Calculated properties

WO3 (space group P4/nmm), Pt substituting for W, 1 in 8 by DFT (PBEsol) (remark: doubtful: the cell isn't fully relaxed) -> net spin magnetisation per cell 1.788 μ_B, largest local magnetic moment (spin contribution) 0.443 μ_B
BaSrCdPBi(1 1 0) surface (space group Cmc2_1, orthorhombic), thickness t = 13.3 Å by DFT (PBEsol) -> valence band maximum below the vacuum level 2.74 eV
MoIr2, (001) surface slab, ~11 Å thick ({0001} of the parent hexagonal lattice), outermost Ir replaced by Rh by DFT (r2SCAN) -> work function φ 4.78 eV
Pd3Pb2Te2 (space group Pmmn), neutral Pd vacancy (9-fold site), 28-atom cell, from the pure elements by DFT (r2SCAN) -> formation energy E_f 0.88 eV
La2Pd3AuAs4 (space group P-4m2, tetragonal), v_As× center (site 3 of 3), pure-element reservoirs, 30-atom supercell by hybrid DFT (HSE06) (remark: doubtful: it includes the strain energy of another functional's geometry) -> formation energy E_f 2.13 eV
FePt2Au(11-20) surface (space group R-3m, rhombohedral), thickness t = 4.1 Å by DFT (PBEsol) -> D(E) averaged from about 0.2 eV below to about 0.2 eV above EF 0.804 states/eV per atom, spin polarization near the Fermi level -49.32 %, largest local magnetic moment (spin contribution) 3.058 μ_B
In3NPAs (space group Cm, monoclinic), As_i× center, 36-site supercell by DFT (r2SCAN) (remark: doubtful: the moment doesn't fit the electron count, so bands are partly filled on this k-mesh) -> net spin magnetisation per cell 0.889 μ_B, largest local magnetic moment (spin contribution) 0.133 μ_B
Ca2Ni(0 1 0) surface (space group Pnma, orthorhombic), thickness t = 5.9 Å by hybrid DFT (HSE06) (remark: doubtful) -> D(E) averaged from about 0.2 eV below to about 0.2 eV above EF 0.418 states/eV per atom